According to PBE0-D3(BJ)//ωB97X-D3(BJ), the vapor-phase conversion of PtH₂F₄ and AlH₃ into PtH₃F₃ and AlH₂F by exchange of ligands (remark: not checked against measurements; a species has a lower, rearranged form; strong spin-orbit coupling is left out) has a molar reaction enthalpy Δ_rH at T = 298 K of 39.4 kJ mol⁻¹.
At the PBE0-D3(BJ)/SMD//B3LYP-D4 with no outer waters level, the reaction [V(H₂O)₆]³⁺ + SO₄²⁻ ⇌ [V(SO₄)(H₂O)₅]⁺ + H₂O in aqueous solution (ligand, in any protonation state: sulfate) (remark: the same calculation in ωB97M-V/SMD missed its lab check; the method's mean absolute error on like measurements is 10.0 log units) shows a log10 K_assoc at T = 25 °C of 20.2.
According to HSE06, a P-on-Si substitution neighboring a missing Si atom in alpha-quartz SiO₂ (space group P3₂21) (in its lowest form at each charge) (remark: depends on the cell's size; the supercell may bias an open shell's anisotropy; not checked against measurements) has a dΔE_f/dε for (001) in-plane biaxial strain (positive in tension), q = +1, ε_F = 0 at the VBM of 19 meV/%, a dE_f/dε for uniaxial stress ∥ [100] (ε > 0 in tension, q = +1, E_F = E_VBM, min. over orientations) of -57 meV/% and a max. dE_f/dε over orientations (uniaxial stress ∥ [100], tensile ε > 0, q = +1, E_F = E_VBM) of 82 meV/%.
At the r²SCAN on HSE06 geometries level, an As-on-Ge substitution neighboring a F-on-O substitution in tetragonal GeO₂ (charge +1, spin 1/2, about Cs symmetry, nucleus: O with 3 Ge at 1.87 to 1.91 Å, 4.33 Å from the atom with the most spin, mean of 2 alike) (remark: this charge is never the stable one) shows an oxygen-17 quadrupole coupling constant (QCC) of 7.91 MHz and a spin-up minus spin-down electron count in the atom's Voronoi cell of 0.011 electrons.
According to LAK on r²SCAN geometries, a Ga atom (neighbours O at 1.83, 1.84, 1.85 and 1.89 Å; nearest metal Ga at 3.03 Å; 5.36 Å from the defect) at an O vacancy holding one H (charge 0; as H on metal; the missing O was bonded to 1 In and 3 Ga; nearest metals Ga at 1.4 Å, Ga at 2.2 Å, In at 2.3 Å, Ga at 2.7 Å and Ga at 3.3 Å) in indium gallium oxide (amorphous, 1 In per 2 Ga) (remark: a learned potential made the glass; it may ionize in a larger cell; this form is never the stable one in HSE06) has an atomic s spin population ρ_s in the PAW sphere of 0.005 electrons, a p-orbital spin population in the atom's PAW sphere of 0.004 electrons and a d-orbital spin population in the atom's PAW sphere of 0.001 electrons.
According to r2SCAN, a Ga-on-Al substitution neighboring a N-on-O substitution in α-Al₂O₃ (space group R-3c) (charge +2, C1 symmetry, atom: the defect's N, with 1 O and 3 Al as neighbours) has an ω_E (stiffest axis, all other atoms clamped) of 700 cm-1, an Einstein wavenumber along the intermediate principal axis (all other atoms fixed) of 586 cm-1 and a lowest vibrational wavenumber from the single-atom partial Hessian (all other atoms frozen) of 430 cm-1.
According to r²SCAN on r²SCAN+rVV10 geometries, an N atom (in C9H17N2Zr; bonded to 2 C and Zr; one of 2 alike) of the adsorbed product of the step Ge-H* + ZrCp(NMe2)3 → Ge-Zr(C5H5)(NMe2)2* + HNMe2 on dimerized Ge(100) (2×1) with a monolayer of H, one on each dimer atom (coverage 0.78 per nm²) (remark: the product may have lower forms) has a ground-state Bader charge of N of -1.28 e, a Bader charge on N in the core-hole state, including the charge of the hole of -1.21 e, a Bader electron gain ΔN of the adsorbate in response to core ionization (overestimates the transferred charge) of 0.21 and a range of initial-state N 1s core-level shifts among like atoms (max − min) of 0.26 eV.
According to RPBE//rev-vdW-DF2, I* on EtCp-precovered Rh(111) (1.9 EtCp/nm²) (1.57 nm² cell) (remark: the same calculation in rev-vdW-DF2 missed its lab check on clean surfaces; the clean surface's cell may differ in width) has a shift in adsorption energy vs. the clean surface (positive if weaker) of 0.11 eV.
At the r2SCAN level, (Zn, O)-codoped rock-salt Al₀.₆₇Sc₀.₃₃N with 8.33% of the cations replaced by Zn and 8.33% of the anions by O (stress-free, one quasi-random Al28Sc16Zn4N44O4 cell) (remark: the same calculation in r2SCAN+rVV10 missed its lab check) shows a relative energy with respect to the wurtzite phase of 163.8 meV per formula unit.
At the r²SCAN+rVV10//rev-vdW-DF2 level, *CHCHC → *CHC + *CH on the Si-terminated (110) facet of Mo₅Si₃ (remark: the same calculation in rev-vdW-DF2 missed its lab check) shows an activation energy from the adsorbed reactant of 0.85 eV.
According to HSE06, a Si-on-Al substitution neighboring a missing N atom in AlN (aluminum nitride) (net spin 0 μB at charge 0 and 1 μB at charge -1) has a (0/−) thermodynamic transition level above the valence band edge of 4.75 eV and a (0/−) thermodynamic transition level below the conduction band edge of 0.84 eV.
At the HSE06 level, Sc on Hf's site next to interstitial H in HfZrO4 (space group Pc) (an ordered alloy, in its lowest form at each charge) (remark: the supercell may bias an open shell's anisotropy; not checked against measurements) shows a lowest diagonal component of the elastic dipole tensor in its principal axes, for charge state +1 and a Fermi level at the valence band edge (positive if it swells the crystal) of -3.1 eV, an intermediate principal value of the elastic dipole tensor (positive = expansive) for charge state +1, Fermi level at the VBM of 5.0 eV and a maximum principal elastic dipole, charge +1, E_F − E_VBM = 0 (positive for expansion) of 6.9 eV.
At the optB88-vdW//rev-vdW-DF2 level, SiH₃N(CH₃)₂(ads) on TiSi₂(111) (C54 phase, Si termination) with a precoverage of 8.8 Si/nm² (1.36 nm² cell) (remark: the same calculation in rev-vdW-DF2 missed its lab check on clean surfaces; an adsorbed state may be short-lived; it binds differently on the clean surface) shows a shift in adsorption energy vs. the clean surface (positive if weaker) of 0.06 eV.
At the r²SCAN on HSE06 geometries level, a substitutional O impurity neighboring a single vacancy in C (space group Fd-3m) (charge +1, spin 1/2, about Cs symmetry, nucleus: O with 3 C at 1.54 Å, part of the defect, 2.75 Å from the atom with the most spin) (remark: may be spin-contaminated) shows an oxygen-17 quadrupole coupling constant (QCC) of 12.5 MHz and a spin-up minus spin-down electron count in the atom's Voronoi cell of 0.009 electrons.
At the RPBE//rev-vdW-DF2 level, bond scission in CH₃C(CH₂)N* to give CH₃CN* and CH₂* on Si-terminated CoSi₂(111) with a pre-existing N adlayer of 5.4 atoms per nm² (1.12 nm² cell) (remark: the layer has a lower arrangement that the search missed; the barrier may be too high, as the path starts above the reactants' lowest state; the surface itself rearranges; may include a further rebuilding of the surface; the layer is metastable) shows a change in apparent activation energy relative to the clean surface, both measured from the gas phase of 0.01 eV.
According to rev-vdW-DF2, AbA/CaC/AbA-stacked 3-layer WS₂ (sites lettered from the bottom, anions in capitals) (remark: not checked against measurements; this method probably binds layers somewhat too strongly) has an interlayer adhesion energy per interface of 22.43 meV Å⁻².
According to HSE06 on r²SCAN geometries, an extra Ag atom in amorphous SiO₂ with one OH group per six Si (charge 0, mean over cells) (remark: not checked against measurements; the glass is a bond-switching model; a lower path may be missing) has a barrier for 10 Å migration out of its deepest site of 1.06 eV.
According to r²SCAN with HSE06 band edges, a Pt-on-Si substitution in hafnon (HfSiO₄) has a ZPL of the conduction-band-to-defect transition (initial charge state 0) of 3.93 eV, a reorganisation energy λ for electron capture by a centre of charge 0 of 1.41 eV, an avg. phonon energy (e⁻ capture at q = 0) of 58 meV, a lower bound to the Huang-Rhys S factor for electron capture at a centre in charge state 0 of 24.2, a classical CC-diagram barrier to nonradiative electron trapping by a defect of charge 0 of 1.13 eV and an emission linewidth at 300 K for electron capture by the 0 charge state of 0.75 eV.
At the r2SCAN level, Co substituting for Mo at the (211) twin boundary in C11b MoSi2 (substituting for Mo 1.6 Å from the boundary plane, one solute atom per 0.85 nm²) (remark: not checked against measurements) shows an energy change on moving the solute from a substitutional site in bulk MoSi₂ to the segregation site of -0.78 eV.
According to RPBE//r²SCAN+rVV10, the reaction In(OiPr)2* + F* → In vacancy + InF(OiPr)2(g) at a top In atom (originally bonded to 6 F) on InF₃(01-12) surface (1.17 nm² cell) (remark: not checked against measurements; a state may be metastable) has an etch product desorption energy of 2.51 eV.
According to r²SCAN+rVV10, the band of the symmetric N-C stretch of CH3 bonded to N (one mode per cell) at the reacting site after the step SiMe3* → SiMe2* + Me* (earlier: SiMe3(NMe2) dissociates at its bond to NMe2) on bare Al(111) (1.1 nm² cell) (remark: such values missed their lab check in r2SCAN+rVV10; the product may have lower forms) has a harmonic vibrational wavenumber ν̃ of 899 cm-1 and an ω_harm (D in place of H) of 797 cm-1.
According to r²SCAN+rVV10, an F atom (bonded to Mo; F-Mo 1.86 Å) of intact adsorbed MoF6 on bare (010)-oriented β-Ga₂O₃ surface (coverage 0.73 per nm²) (remark: the surface is metastable, as it has a lower form; partly dissociated, with a bond stretched by over 18%; at best metastable, as a reacted form is lower; a bond of the surface opens) has a height above the topmost non-hydrogen atom of the adsorbate-free surface of 3.4 Å.
According to B3LYP-D4/C-PCM, the aqueous Ga–N cleavage intermediate of Ga(NH₂)₂(NH₃)-NHGa(NH₂)₂(NH₃) (cluster model for GaN) with HF as the attacking reagent (3 further explicit waters, etchant at 1 mol/L, a path on which the metal first binds the new group; at this point: with the bond whole and a new group other than water on the metal) has a Ga–N distance to the leaving group of 2.065 Å.
At the harmonic transition-state theory on rev-vdW-DF2 level, the dissociation of CH₂CH* into CH₂C* and H* on the Si-terminated HfSi(210) surface (lattice parameters b < c < a) (remark: this method missed its lab check on barriers) shows a log10 of the forward rate constant in s⁻¹ at 200 °C of 5.3, a log10 of the forward rate constant in s⁻¹ at 300 °C of 6.7, a log10 of the forward rate constant in s⁻¹ at 400 °C of 7.7 and a log10 of the backward rate constant in site⁻¹ s⁻¹ at 300 °C and unit coverages of 7.7.